Computed values

Q: What does r2SCAN give for AsPt3V12 (Pmmm)?
A: The ρ × λ (worst axis) is 22.3 ×10⁻¹⁶ Ω m².